Co₄NiRh in P6̄ | r2SCAN | largest atomic moment 2.00 μB | magnetisation 1.52 T | size of the spin polarisation at Fermi level 71 % | lead of parallel spins over the best other order 154 meV per magnetic atom
Ba₂FeN in I4/mcm | r2SCAN | largest atomic moment 2.33 μB | magnetisation 0.00 T | size of the spin polarisation at Fermi level 0.00 % | lead of parallel spins over the best other order -301 meV per magnetic atom